Relaxed structures from a DFT study of these cases:
- C on N's site with added H near the interface of pseudomorphic Al0.25Ga0.75N on GaN(0001)
- C on N's site near the interface of pseudomorphic Al0.25Ga0.75N on GaN(0001)

They can include metastable forms and reference structures, such as a clean host or a free molecule. Learned potentials proposed many of the starting structures, and made any amorphous part.

A periodic cell (Al20CGa140N159, charge +4, net moment 1 μB), relaxed in r2SCAN:
320
Lattice="12.7344 0 0 0 11.0283 0 0 0 25.7721" pbc="T T T"
N 3.19 1.823 0.665
N 6.366 1.829 0.704
N 9.542 1.823 0.665
N 1.589 4.58 0.73
N 4.782 4.583 0.705
N 7.95 4.583 0.705
N 11.143 4.58 0.73
N -0.001 7.335 0.659
N 3.188 7.336 0.705
N 6.366 7.338 0.665
N 9.544 7.336 0.705
N 1.597 10.086 0.711
N 4.777 10.092 0.704
N 7.955 10.092 0.704
N 11.135 10.086 0.711
N -0.001 1.825 0.758
Ga 1.622 0.891 1.286
Ga 4.782 0.9 1.306
Ga 7.95 0.9 1.306
Ga 11.11 0.89 1.286
Ga 3.2 3.657 1.298
Ga 6.366 3.661 1.326
Ga 9.532 3.657 1.298
Ga 12.733 3.677 1.312
Ga 1.591 6.436 1.303
Ga 4.784 6.421 1.317
Ga 7.947 6.421 1.317
Ga 11.141 6.436 1.303
Ga -0.001 9.163 1.3
Ga 3.197 9.168 1.319
Ga 6.366 9.166 1.317
Ga 9.535 9.168 1.319
N 1.616 0.881 3.3
N 4.782 0.891 3.272
N 7.95 0.891 3.272
N 11.116 0.881 3.3
N 3.203 3.653 3.267
N 6.366 3.651 3.293
N 9.528 3.653 3.267
N 1.593 6.429 3.277
N 4.78 6.41 3.288
N 7.952 6.41 3.288
N 11.139 6.429 3.277
N 3.197 9.16 3.281
N 6.366 9.164 3.285
N 9.534 9.16 3.281
N 12.733 9.153 3.267
N 12.733 3.655 3.401
Ga 12.733 1.766 3.662
Ga 1.661 4.611 3.849
Ga 11.071 4.611 3.848
Ga 3.222 1.827 3.88
Ga 6.366 1.813 3.9
Ga 9.51 1.827 3.88
Ga 4.791 4.579 3.909
Ga 7.941 4.579 3.909
Ga -0.001 7.325 3.908
Ga 3.199 7.331 3.906
Ga 6.366 7.333 3.914
Ga 9.533 7.331 3.906
Ga 1.598 10.041 3.873
Ga 11.133 10.041 3.873
Ga 4.782 10.085 3.904
Ga 7.949 10.085 3.904
N 3.229 1.834 5.839
N 9.503 1.834 5.839
N 1.598 10.027 5.832
N 11.134 10.026 5.831
N 6.366 1.816 5.867
N 1.62 4.58 5.859
N 4.773 4.567 5.883
N 7.959 4.567 5.883
N 11.113 4.58 5.858
N -0.001 7.309 5.882
N 3.184 7.306 5.878
N 6.366 7.325 5.881
N 9.548 7.306 5.878
N 4.774 10.084 5.874
N 7.958 10.084 5.874
Ga -0.001 3.658 5.963
N 12.733 1.792 6.23
Ga 1.749 0.802 6.386
Ga 10.983 0.802 6.386
Ga 4.803 0.888 6.502
Ga 7.928 0.887 6.502
Ga 6.366 3.647 6.499
Ga 3.196 3.651 6.502
Ga 9.536 3.651 6.502
Ga 1.593 6.415 6.506
Ga 4.783 6.403 6.507
Ga 7.949 6.403 6.507
Ga 11.139 6.415 6.506
Ga -0.001 9.149 6.493
Ga 3.205 9.137 6.497
Ga 9.526 9.137 6.497
Ga 6.366 9.162 6.504
Ga 12.732 1.504 8.242
N 1.723 0.773 8.361
N 11.008 0.773 8.36
N 4.781 0.903 8.463
N 7.951 0.903 8.463
N 3.145 3.643 8.477
N 6.366 3.647 8.466
N 9.587 3.643 8.477
N 1.576 6.398 8.48
N 4.776 6.398 8.472
N 7.956 6.397 8.472
N 11.156 6.398 8.479
N 3.201 9.143 8.461
N 9.531 9.142 8.461
N 6.366 9.168 8.465
N 12.733 9.158 8.461
Ga 3.195 1.798 9.101
Ga 6.366 1.815 9.111
Ga 9.537 1.798 9.101
Ga 4.801 4.578 9.121
Ga 7.931 4.577 9.121
Ga -0.001 7.339 9.137
Ga 3.219 7.34 9.118
Ga 6.366 7.337 9.111
Ga 9.513 7.34 9.118
Ga 1.615 10.028 9.101
Ga 11.117 10.028 9.1
Ga 4.785 10.093 9.103
Ga 7.947 10.093 9.103
Ga 1.782 4.694 9.265
Ga 10.95 4.694 9.265
C -0.001 2.661 9.793
N -0.001 2.197 10.944
N 9.553 1.867 11.05
N 3.179 1.867 11.05
N 6.366 1.856 11.061
N 4.769 4.605 11.068
N 7.964 4.604 11.068
N -0.001 7.385 11.08
N 3.198 7.381 11.065
N 6.366 7.361 11.059
N 9.534 7.381 11.065
N 1.581 10.131 11.053
N 4.78 10.132 11.057
N 7.952 10.132 11.057
N 11.151 10.13 11.052
N 1.633 4.689 11.153
N 11.1 4.688 11.153
Ga 4.8 0.93 11.723
Ga 7.932 0.93 11.723
Ga 6.366 3.69 11.719
Ga 4.786 6.447 11.73
Ga 7.946 6.447 11.73
Ga 3.215 9.204 11.717
Ga 6.366 9.197 11.718
Ga 9.517 9.204 11.717
Ga 12.733 9.216 11.74
Ga 1.752 0.851 11.768
Ga 10.98 0.851 11.768
Ga 3.212 3.692 11.774
Ga 9.52 3.692 11.774
Ga 1.617 6.541 11.777
Ga 11.115 6.541 11.777
Ga -0.001 3.988 11.873
N 6.366 3.697 13.649
N 3.18 9.221 13.645
N 9.552 9.221 13.645
N 1.611 0.972 13.656
N 4.739 0.961 13.665
N 7.993 0.961 13.665
N 11.121 0.971 13.656
N 3.183 3.664 13.697
N 9.549 3.664 13.697
N 12.733 3.736 13.724
N 1.562 6.491 13.704
N 4.804 6.472 13.673
N 7.928 6.472 13.673
N 11.17 6.491 13.704
N 6.366 9.177 13.665
N 12.733 9.183 13.677
Ga -0.001 1.876 14.319
Al 3.195 1.867 14.311
Ga 6.366 1.862 14.311
Al 9.537 1.867 14.311
Ga 4.787 4.622 14.323
Ga 7.946 4.622 14.323
Al -0.001 7.385 14.325
Ga 3.197 7.386 14.327
Al 6.366 7.375 14.293
Ga 9.535 7.385 14.327
Ga 1.59 10.12 14.324
Ga 4.779 10.132 14.31
Ga 7.952 10.132 14.309
Ga 11.142 10.12 14.324
Ga 1.62 4.643 14.361
Ga 11.112 4.643 14.361
N -0.001 1.895 16.246
N 3.179 1.854 16.181
N 6.366 1.89 16.249
N 9.553 1.854 16.181
N -0.001 7.375 16.196
N 6.366 7.369 16.174
N 4.744 10.11 16.247
N 7.988 10.11 16.247
N 1.565 4.601 16.28
N 4.806 4.595 16.258
N 7.926 4.595 16.258
N 11.167 4.602 16.28
N 3.185 7.41 16.26
N 9.547 7.41 16.26
N 1.621 10.115 16.253
N 11.111 10.114 16.253
Ga 1.597 0.943 16.88
Ga 4.77 0.937 16.873
Ga 7.962 0.937 16.873
Ga 11.135 0.942 16.88
Ga 3.189 3.685 16.886
Al 6.366 3.691 16.869
Ga 9.543 3.685 16.885
Al 12.733 3.697 16.878
Ga 1.588 6.464 16.89
Ga 4.785 6.456 16.876
Ga 7.947 6.455 16.876
Ga 11.145 6.464 16.89
Ga -0.001 9.205 16.884
Al 3.186 9.211 16.87
Ga 6.366 9.198 16.868
Al 9.546 9.211 16.87
N 6.366 3.686 18.749
N 3.181 9.203 18.749
N 9.551 9.203 18.749
N 4.741 0.949 18.815
N 7.991 0.949 18.815
N 1.622 0.95 18.82
N 11.11 0.95 18.82
N 3.183 3.647 18.824
N 9.549 3.647 18.824
N 12.733 3.685 18.755
N 1.558 6.464 18.828
N 4.807 6.463 18.818
N 7.925 6.462 18.818
N 11.174 6.464 18.828
N 6.366 9.163 18.812
N 12.733 9.166 18.823
Al 3.183 1.847 19.429
Al 9.549 1.847 19.429
Ga -0.001 1.856 19.435
Ga 6.366 1.854 19.425
Ga 1.585 4.601 19.433
Ga 4.782 4.602 19.429
Ga 7.95 4.602 19.429
Ga 11.147 4.601 19.433
Al -0.001 7.364 19.432
Ga 3.185 7.371 19.429
Al 6.366 7.362 19.422
Ga 9.547 7.371 19.429
Ga 1.598 10.117 19.431
Ga 4.77 10.115 19.425
Ga 7.962 10.116 19.425
Ga 11.134 10.117 19.431
N 3.181 1.84 21.314
N 9.551 1.839 21.314
N -0.001 7.355 21.316
N 6.366 7.354 21.305
N -0.001 1.878 21.388
N 6.366 1.877 21.375
N 1.557 4.577 21.385
N 4.806 4.578 21.379
N 7.926 4.578 21.379
N 11.175 4.577 21.385
N 3.183 7.392 21.38
N 9.549 7.392 21.38
N 1.623 10.095 21.383
N 4.742 10.092 21.375
N 7.99 10.092 21.375
N 11.108 10.095 21.383
Ga 1.597 0.925 21.982
Ga 4.769 0.923 21.974
Ga 7.963 0.923 21.974
Ga 11.135 0.925 21.982
Ga 3.183 3.671 21.978
Al 6.366 3.676 21.974
Ga 9.548 3.671 21.978
Al 12.733 3.677 21.986
Ga 1.586 6.438 21.977
Ga 4.783 6.439 21.974
Ga 7.949 6.439 21.974
Ga 11.146 6.438 21.977
Ga -0.001 9.185 21.977
Al 3.184 9.191 21.976
Ga 6.366 9.183 21.973
Al 9.547 9.191 21.976
N 1.623 0.933 23.948
N 4.74 0.932 23.931
N 7.991 0.932 23.931
N 11.109 0.933 23.948
N 3.182 3.631 23.941
N 9.549 3.631 23.941
N 6.366 3.669 23.867
N 12.733 3.668 23.888
N 1.558 6.444 23.938
N 4.811 6.447 23.931
N 7.921 6.447 23.931
N 11.174 6.445 23.938
N 6.366 9.143 23.929
N 12.733 9.143 23.936
N 3.184 9.183 23.87
N 9.548 9.183 23.87
Ga -0.001 1.834 24.53
Al 3.188 1.831 24.528
Ga 6.366 1.837 24.515
Al 9.544 1.83 24.528
Ga 1.59 4.588 24.523
Ga 4.783 4.59 24.516
Ga 7.949 4.589 24.516
Ga 11.142 4.588 24.523
Al -0.001 7.343 24.526
Ga 3.188 7.348 24.516
Al 6.366 7.346 24.531
Ga 9.544 7.348 24.516
Ga 1.597 10.094 24.516
Ga 4.774 10.099 24.516
Ga 7.957 10.099 24.516
Ga 11.135 10.094 24.516

A periodic cell (Al20CGa140N159, charge +2, net moment 1 μB), relaxed in r2SCAN:
320
Lattice="12.7344 0 0 0 11.0283 0 0 0 25.7721" pbc="T T T"
N 3.182 1.832 0.665
N 6.364 1.834 0.712
N 9.546 1.831 0.662
N 12.731 1.831 0.708
N 1.587 4.588 0.71
N 4.773 4.589 0.712
N 7.952 4.589 0.71
N 11.139 4.589 0.708
N 3.181 7.347 0.712
N 6.364 7.346 0.668
N 9.546 7.348 0.71
N 12.732 7.346 0.665
N 1.591 10.1 0.709
N 4.771 10.102 0.712
N 7.957 10.102 0.711
N 11.137 10.1 0.708
Ga 1.598 0.914 1.326
Ga 4.769 0.915 1.333
Ga 7.962 0.916 1.332
Ga 11.133 0.913 1.325
Ga 3.182 3.663 1.33
Ga 6.365 3.67 1.345
Ga 9.546 3.662 1.326
Ga 12.732 3.669 1.335
Ga 1.585 6.43 1.33
Ga 4.779 6.43 1.335
Ga 7.952 6.43 1.333
Ga 11.146 6.432 1.327
Ga 3.183 9.183 1.345
Ga 6.366 9.178 1.334
Ga 9.549 9.184 1.343
Ga 12.733 9.178 1.331
N 1.594 0.91 3.282
N 4.768 0.914 3.292
N 7.954 0.914 3.291
N 11.129 0.909 3.28
N 3.177 3.667 3.29
N 6.359 3.67 3.3
N 9.539 3.666 3.283
N 12.726 3.667 3.288
N 1.584 6.427 3.291
N 4.771 6.427 3.293
N 7.951 6.428 3.291
N 11.139 6.432 3.285
N 3.179 9.181 3.299
N 6.362 9.182 3.292
N 9.544 9.184 3.297
N 12.729 9.181 3.29
Ga 3.177 1.831 3.93
Ga 6.36 1.831 3.928
Ga 9.543 1.831 3.926
Ga 12.726 1.82 3.901
Ga 1.581 4.586 3.915
Ga 4.765 4.589 3.929
Ga 7.951 4.59 3.926
Ga 11.128 4.591 3.905
Ga 3.176 7.343 3.929
Ga 6.36 7.347 3.932
Ga 9.543 7.346 3.925
Ga 12.727 7.346 3.93
Ga 1.585 10.102 3.924
Ga 4.77 10.103 3.928
Ga 7.951 10.104 3.927
Ga 11.136 10.102 3.924
N 12.729 1.808 5.845
N 3.179 1.834 5.886
N 6.363 1.833 5.884
N 9.548 1.834 5.884
N 1.584 4.586 5.875
N 4.766 4.589 5.888
N 7.951 4.591 5.884
N 11.123 4.595 5.853
N 3.176 7.342 5.888
N 6.362 7.347 5.887
N 9.546 7.346 5.883
N 12.731 7.343 5.887
N 1.589 10.1 5.882
N 4.772 10.104 5.885
N 7.955 10.105 5.883
N 11.139 10.099 5.882
Ga 1.588 0.911 6.508
Ga 4.773 0.913 6.522
Ga 7.956 0.915 6.521
Ga 11.141 0.909 6.509
Ga 12.706 3.643 6.483
Ga 3.174 3.671 6.525
Ga 6.362 3.67 6.521
Ga 9.546 3.673 6.514
Ga 1.586 6.419 6.525
Ga 4.772 6.428 6.524
Ga 7.955 6.429 6.521
Ga 11.139 6.424 6.513
Ga 3.182 9.183 6.52
Ga 6.365 9.187 6.522
Ga 9.547 9.185 6.518
Ga 12.733 9.183 6.519
N 1.603 0.906 8.469
N 4.776 0.918 8.476
N 7.961 0.921 8.475
N 11.144 0.915 8.47
C 0.008 3.691 8.451
N 3.187 3.675 8.482
N 6.367 3.674 8.477
N 9.548 3.68 8.473
N 1.594 6.435 8.482
N 4.776 6.433 8.479
N 7.957 6.434 8.475
N 11.135 6.447 8.472
N 0 9.188 8.475
N 3.185 9.188 8.477
N 6.367 9.191 8.476
N 9.549 9.193 8.475
Ga 0.012 1.782 9.135
Ga 3.188 1.836 9.123
Ga 6.367 1.835 9.122
Ga 9.55 1.839 9.118
Ga 4.779 4.601 9.129
Ga 7.947 4.603 9.125
Ga 11.107 4.63 9.146
Ga -0.001 7.353 9.124
Ga 3.191 7.353 9.129
Ga 6.364 7.356 9.121
Ga 9.535 7.36 9.126
Ga 1.592 10.092 9.125
Ga 4.778 10.111 9.122
Ga 7.953 10.114 9.121
Ga 11.142 10.097 9.123
Ga 1.614 4.609 9.18
N 0.004 1.833 11.076
N 3.188 1.841 11.068
N 6.37 1.837 11.071
N 9.553 1.84 11.065
N 1.615 4.61 11.112
N 4.779 4.599 11.075
N 7.964 4.599 11.071
N 11.135 4.606 11.086
N 0.003 7.356 11.069
N 3.188 7.354 11.075
N 6.37 7.353 11.067
N 9.552 7.353 11.072
N 1.592 10.113 11.071
N 4.781 10.112 11.071
N 7.958 10.112 11.07
N 11.147 10.114 11.07
Ga 1.608 0.92 11.726
Ga 4.78 0.92 11.721
Ga 7.961 0.92 11.719
Ga 11.136 0.921 11.723
Ga 0.007 3.683 11.712
Ga 3.199 3.672 11.737
Ga 6.372 3.674 11.711
Ga 9.547 3.671 11.727
Ga 1.597 6.448 11.738
Ga 4.782 6.436 11.724
Ga 7.959 6.436 11.722
Ga 11.148 6.447 11.73
Ga 0.003 9.193 11.723
Ga 3.191 9.194 11.712
Ga 6.37 9.19 11.72
Ga 9.551 9.195 11.71
N 0.002 3.678 13.649
N 9.553 9.192 13.649
N 1.625 0.939 13.675
N 4.747 0.938 13.673
N 7.992 0.938 13.671
N 11.114 0.939 13.672
N 3.19 3.64 13.684
N 9.553 3.641 13.675
N 6.37 3.677 13.65
N 1.563 6.457 13.684
N 4.809 6.452 13.675
N 7.931 6.452 13.673
N 11.176 6.455 13.678
N 0.002 9.157 13.674
N 3.186 9.193 13.651
N 6.369 9.155 13.672
Ga 0.002 1.84 14.298
Al 3.188 1.838 14.288
Ga 6.37 1.839 14.297
Al 9.551 1.838 14.284
Ga 1.595 4.597 14.299
Ga 4.781 4.597 14.301
Ga 7.96 4.597 14.298
Ga 11.144 4.597 14.298
Al 0.002 7.356 14.29
Ga 3.188 7.356 14.302
Al 6.369 7.354 14.284
Ga 9.551 7.355 14.298
Ga 1.594 10.109 14.299
Ga 4.778 10.11 14.297
Ga 7.96 10.11 14.296
Ga 11.144 10.11 14.297
N 3.186 1.836 16.176
N 9.553 1.838 16.173
N 0.002 1.873 16.248
N 6.369 1.873 16.247
N 1.563 4.577 16.249
N 7.93 4.577 16.248
N 11.175 4.577 16.248
N 0.001 7.353 16.177
N 6.369 7.352 16.173
N 9.552 7.388 16.248
N 1.624 10.091 16.248
N 4.747 10.091 16.248
N 7.991 10.091 16.247
N 11.113 10.092 16.247
N 4.809 4.577 16.251
N 3.186 7.388 16.251
Ga 1.6 0.922 16.856
Ga 4.772 0.921 16.856
Ga 7.967 0.922 16.854
Ga 11.138 0.923 16.855
Al 0.002 3.676 16.851
Ga 3.186 3.668 16.855
Al 6.369 3.675 16.851
Ga 9.553 3.668 16.855
Ga 1.588 6.437 16.856
Ga 4.784 6.437 16.856
Ga 7.954 6.436 16.855
Ga 11.15 6.437 16.856
Ga 0.001 9.184 16.856
Al 3.186 9.19 16.852
Ga 6.369 9.182 16.854
Al 9.552 9.19 16.85
N 0 3.674 18.741
N 6.367 3.674 18.741
N 3.184 9.189 18.741
N 9.551 9.188 18.74
N 1.624 0.936 18.81
N 4.743 0.936 18.81
N 7.992 0.936 18.809
N 11.11 0.936 18.809
N 3.184 3.636 18.81
N 9.551 3.636 18.809
N 1.559 6.45 18.81
N 4.809 6.45 18.811
N 7.926 6.45 18.809
N 11.175 6.45 18.81
N 0 9.151 18.81
N 6.367 9.15 18.809
Ga 0 1.843 19.413
Al 3.184 1.836 19.411
Ga 6.367 1.842 19.413
Al 9.55 1.836 19.411
Ga 1.586 4.59 19.412
Ga 4.781 4.59 19.412
Ga 7.953 4.59 19.412
Ga 11.148 4.59 19.412
Al 0 7.35 19.411
Ga 3.184 7.357 19.413
Al 6.367 7.35 19.412
Ga 9.55 7.357 19.412
Ga 1.597 10.104 19.413
Ga 4.77 10.104 19.413
Ga 7.964 10.104 19.412
Ga 11.136 10.104 19.412
N 3.183 1.834 21.302
N 9.55 1.834 21.301
N -0.001 7.348 21.301
N 6.367 7.349 21.302
N -0.001 1.872 21.371
N 6.367 1.872 21.371
N 1.559 4.572 21.371
N 4.808 4.573 21.371
N 7.925 4.573 21.371
N 11.174 4.573 21.371
N 3.183 7.386 21.371
N 9.55 7.386 21.371
N 1.624 10.087 21.372
N 4.742 10.086 21.371
N 7.991 10.087 21.371
N 11.109 10.086 21.371
Ga 1.598 0.919 21.969
Ga 4.769 0.918 21.97
Ga 7.964 0.918 21.969
Ga 11.136 0.919 21.969
Al 0 3.672 21.971
Ga 3.184 3.665 21.969
Al 6.367 3.672 21.971
Ga 9.55 3.665 21.969
Ga 1.586 6.433 21.97
Ga 4.781 6.433 21.97
Ga 7.952 6.433 21.97
Ga 11.148 6.433 21.969
Ga 0 9.179 21.969
Al 3.184 9.186 21.971
Ga 6.367 9.179 21.971
Al 9.55 9.186 21.971
N 1.623 0.934 23.93
N 4.738 0.934 23.93
N 7.989 0.934 23.929
N 11.104 0.933 23.929
N 3.18 3.631 23.93
N 9.546 3.632 23.929
N 6.363 3.671 23.867
N 12.731 3.671 23.867
N 1.554 6.448 23.93
N 4.806 6.448 23.931
N 7.92 6.448 23.93
N 11.173 6.449 23.929
N 6.364 9.145 23.931
N 12.731 9.145 23.929
N 3.181 9.185 23.868
N 9.547 9.185 23.867
Al 3.18 1.833 24.534
Ga 6.363 1.837 24.526
Al 9.546 1.833 24.533
Ga 12.73 1.836 24.523
Ga 1.585 4.588 24.524
Ga 4.775 4.588 24.526
Ga 7.95 4.589 24.525
Ga 11.141 4.588 24.523
Al 6.363 7.347 24.537
Al 12.731 7.347 24.534
Ga 3.18 7.351 24.526
Ga 9.546 7.351 24.525
Ga 1.591 10.101 24.524
Ga 4.768 10.102 24.527
Ga 7.958 10.102 24.526
Ga 11.135 10.101 24.524

A periodic cell (Al20CGa140N159, charge +1, net moment 2 μB), relaxed in r2SCAN:
320
Lattice="12.7344 0 0 0 11.0283 0 0 0 25.7721" pbc="T T T"
N 3.18 1.834 0.667
N 6.362 1.836 0.713
N 9.544 1.833 0.664
N 12.73 1.833 0.711
N 1.586 4.589 0.713
N 4.772 4.59 0.715
N 7.951 4.59 0.712
N 11.138 4.59 0.712
N 3.179 7.348 0.715
N 6.362 7.348 0.668
N 9.546 7.349 0.712
N 12.731 7.346 0.668
N 1.59 10.101 0.711
N 4.769 10.104 0.713
N 7.956 10.104 0.712
N 11.136 10.101 0.71
Ga 1.595 0.915 1.327
Ga 4.766 0.917 1.333
Ga 7.958 0.917 1.332
Ga 11.13 0.914 1.325
Ga 3.179 3.665 1.331
Ga 6.361 3.671 1.345
Ga 9.543 3.664 1.327
Ga 12.729 3.67 1.336
Ga 1.582 6.431 1.331
Ga 4.776 6.431 1.334
Ga 7.949 6.431 1.332
Ga 11.143 6.433 1.328
Ga 3.18 9.185 1.345
Ga 6.363 9.18 1.333
Ga 9.545 9.185 1.343
Ga 12.73 9.179 1.331
N 1.593 0.91 3.286
N 4.767 0.915 3.293
N 7.953 0.914 3.292
N 11.129 0.909 3.283
N 3.175 3.669 3.296
N 6.358 3.671 3.301
N 9.539 3.666 3.287
N 12.725 3.667 3.295
N 1.584 6.426 3.296
N 4.771 6.428 3.295
N 7.95 6.429 3.292
N 11.139 6.431 3.29
N 3.179 9.182 3.301
N 6.362 9.183 3.293
N 9.544 9.184 3.298
N 12.73 9.181 3.291
Ga 3.179 1.832 3.929
Ga 6.361 1.832 3.926
Ga 9.543 1.831 3.924
Ga 12.726 1.818 3.899
Ga 1.581 4.586 3.916
Ga 4.767 4.591 3.928
Ga 7.951 4.591 3.923
Ga 11.129 4.59 3.904
Ga 3.179 7.344 3.928
Ga 6.361 7.348 3.929
Ga 9.543 7.346 3.923
Ga 12.729 7.346 3.929
Ga 1.587 10.101 3.922
Ga 4.771 10.104 3.926
Ga 7.952 10.105 3.924
Ga 11.137 10.1 3.921
N 3.179 1.836 5.888
N 6.362 1.834 5.885
N 9.547 1.833 5.885
N 12.727 1.807 5.852
N 1.579 4.585 5.89
N 4.766 4.592 5.888
N 7.95 4.592 5.884
N 11.124 4.593 5.864
N 3.178 7.343 5.888
N 6.363 7.349 5.887
N 9.546 7.345 5.883
N 12.732 7.343 5.889
N 1.589 10.099 5.882
N 4.772 10.106 5.885
N 7.955 10.105 5.884
N 11.138 10.097 5.88
Ga 1.59 0.909 6.507
Ga 4.772 0.915 6.52
Ga 7.953 0.915 6.518
Ga 11.135 0.904 6.508
Ga 12.701 3.636 6.479
Ga 3.176 3.671 6.529
Ga 6.36 3.671 6.519
Ga 9.54 3.672 6.514
Ga 1.588 6.425 6.53
Ga 4.773 6.43 6.523
Ga 7.954 6.43 6.518
Ga 11.138 6.428 6.512
Ga 3.183 9.185 6.519
Ga 6.364 9.188 6.52
Ga 9.545 9.184 6.515
Ga 12.732 9.184 6.517
N 1.603 0.906 8.467
N 4.775 0.923 8.476
N 7.958 0.922 8.475
N 11.135 0.904 8.468
C 0.021 3.692 8.474
N 3.193 3.682 8.484
N 6.367 3.677 8.477
N 9.544 3.681 8.473
N 4.779 6.437 8.479
N 7.958 6.435 8.476
N 1.606 6.452 8.484
N 11.136 6.452 8.472
N 0 9.191 8.475
N 3.19 9.196 8.477
N 6.367 9.194 8.476
N 9.546 9.191 8.475
Ga 0.001 1.785 9.108
Ga 3.185 1.843 9.117
Ga 6.366 1.839 9.118
Ga 9.549 1.839 9.112
Ga 4.78 4.605 9.126
Ga 7.948 4.604 9.121
Ga 11.107 4.631 9.13
Ga 0.004 7.355 9.119
Ga 3.195 7.362 9.126
Ga 6.366 7.36 9.118
Ga 9.535 7.361 9.122
Ga 1.593 10.095 9.12
Ga 4.779 10.117 9.119
Ga 7.953 10.115 9.117
Ga 11.139 10.095 9.118
Ga 1.608 4.62 9.165
N 0.003 1.84 11.064
N 3.188 1.846 11.066
N 6.37 1.841 11.07
N 9.553 1.843 11.062
N 1.618 4.616 11.11
N 4.782 4.604 11.075
N 7.966 4.602 11.07
N 11.138 4.607 11.078
N 0.005 7.359 11.068
N 3.192 7.36 11.076
N 6.372 7.357 11.067
N 9.554 7.355 11.071
N 1.593 10.117 11.07
N 4.782 10.117 11.071
N 7.959 10.115 11.069
N 11.147 10.115 11.069
Ga 1.605 0.925 11.716
Ga 4.779 0.925 11.717
Ga 7.961 0.923 11.715
Ga 11.137 0.924 11.714
Ga 0.012 3.687 11.702
Ga 3.199 3.679 11.73
Ga 6.372 3.679 11.708
Ga 9.549 3.674 11.719
Ga 4.783 6.441 11.721
Ga 7.96 6.439 11.719
Ga 11.15 6.449 11.723
Ga 1.601 6.452 11.733
Ga 0.003 9.196 11.718
Ga 3.192 9.199 11.709
Ga 6.37 9.193 11.717
Ga 9.551 9.197 11.706
N 0.004 3.681 13.644
N 6.372 3.681 13.649
N 3.186 9.197 13.649
N 9.554 9.195 13.647
N 1.625 0.944 13.669
N 4.748 0.942 13.671
N 7.993 0.941 13.669
N 11.115 0.943 13.667
N 3.191 3.644 13.681
N 9.555 3.645 13.671
N 1.565 6.461 13.683
N 4.81 6.456 13.674
N 7.931 6.455 13.672
N 11.178 6.457 13.674
N 0.002 9.161 13.671
N 6.37 9.159 13.671
Ga 0.003 1.844 14.293
Al 3.188 1.842 14.283
Ga 6.37 1.843 14.294
Al 9.553 1.842 14.28
Ga 1.596 4.601 14.294
Ga 4.782 4.601 14.299
Ga 7.961 4.6 14.295
Ga 11.147 4.599 14.294
Al 0.003 7.359 14.286
Ga 3.189 7.36 14.299
Al 6.37 7.357 14.282
Ga 9.552 7.358 14.295
Ga 1.595 10.114 14.294
Ga 4.779 10.114 14.295
Ga 7.961 10.114 14.293
Ga 11.145 10.113 14.293
N 3.185 1.84 16.172
N 9.553 1.841 16.169
N 0.002 1.877 16.244
N 6.369 1.877 16.245
N 1.562 4.58 16.246
N 4.809 4.581 16.249
N 7.931 4.58 16.246
N 11.176 4.58 16.244
N 0.001 7.357 16.174
N 3.187 7.392 16.249
N 6.37 7.355 16.171
N 9.553 7.391 16.246
N 1.624 10.095 16.245
N 4.747 10.094 16.246
N 7.992 10.095 16.245
N 11.113 10.095 16.244
Al 0.002 3.679 16.849
Al 9.552 9.194 16.849
Ga 1.599 0.926 16.855
Ga 4.771 0.925 16.855
Ga 7.967 0.925 16.853
Ga 11.138 0.926 16.854
Ga 3.185 3.672 16.854
Al 6.369 3.678 16.85
Ga 9.553 3.672 16.854
Ga 1.588 6.44 16.854
Ga 4.784 6.44 16.856
Ga 7.954 6.44 16.854
Ga 11.15 6.44 16.855
Ga 0.001 9.187 16.855
Al 3.185 9.194 16.85
Ga 6.369 9.186 16.854
N 0 3.677 18.738
N 6.368 3.677 18.739
N 3.183 9.192 18.739
N 9.551 9.191 18.738
N 1.625 0.939 18.808
N 4.743 0.939 18.808
N 7.992 0.939 18.807
N 11.11 0.939 18.807
N 3.184 3.639 18.808
N 9.551 3.639 18.807
N 1.559 6.453 18.808
N 4.809 6.454 18.809
N 7.926 6.453 18.808
N 11.175 6.453 18.808
N 0 9.154 18.808
N 6.367 9.153 18.808
Ga 0 1.846 19.414
Al 3.184 1.839 19.412
Ga 6.367 1.846 19.414
Al 9.551 1.839 19.412
Ga 1.586 4.593 19.414
Ga 4.781 4.593 19.414
Ga 7.953 4.593 19.414
Ga 11.148 4.593 19.414
Al 0 7.353 19.412
Ga 3.184 7.36 19.414
Al 6.367 7.353 19.413
Ga 9.551 7.36 19.413
Ga 1.598 10.107 19.414
Ga 4.77 10.107 19.414
Ga 7.965 10.107 19.413
Ga 11.137 10.107 19.413
N 3.183 1.837 21.301
N 9.549 1.837 21.3
N -0.001 7.351 21.3
N 6.366 7.351 21.301
N 6.366 1.875 21.37
N 12.733 1.875 21.37
N 1.557 4.575 21.37
N 4.807 4.575 21.37
N 7.925 4.575 21.37
N 11.174 4.575 21.37
N 3.182 7.389 21.371
N 9.549 7.389 21.37
N 1.623 10.089 21.371
N 4.741 10.089 21.371
N 7.99 10.089 21.37
N 11.108 10.089 21.37
Ga 1.597 0.922 21.973
Ga 4.768 0.921 21.973
Ga 7.963 0.921 21.972
Ga 11.134 0.921 21.972
Ga 3.182 3.667 21.973
Al 6.365 3.675 21.974
Ga 9.549 3.667 21.972
Al 12.733 3.675 21.974
Ga 1.584 6.436 21.972
Ga 4.78 6.436 21.973
Ga 7.951 6.436 21.973
Ga 11.147 6.436 21.972
Al 3.182 9.189 21.974
Ga 6.366 9.182 21.973
Al 9.549 9.189 21.973
Ga 12.733 9.181 21.972
N 1.624 0.936 23.93
N 4.738 0.936 23.93
N 7.99 0.936 23.929
N 11.104 0.935 23.93
N 3.18 3.633 23.931
N 9.547 3.633 23.93
N 6.363 3.673 23.868
N 12.731 3.673 23.868
N 1.554 6.45 23.931
N 4.807 6.45 23.931
N 7.921 6.45 23.93
N 11.174 6.45 23.93
N 6.364 9.147 23.931
N 12.732 9.146 23.93
N 3.181 9.187 23.868
N 9.547 9.187 23.866
Al 3.181 1.835 24.538
Ga 6.364 1.839 24.529
Al 9.546 1.834 24.536
Ga 12.731 1.838 24.527
Ga 1.585 4.59 24.528
Ga 4.776 4.59 24.53
Ga 7.951 4.59 24.528
Ga 11.142 4.59 24.527
Al 6.364 7.349 24.539
Al 12.732 7.349 24.537
Ga 3.181 7.353 24.53
Ga 9.547 7.353 24.528
Ga 1.593 10.103 24.528
Ga 4.769 10.104 24.53
Ga 7.959 10.104 24.529
Ga 11.136 10.103 24.527
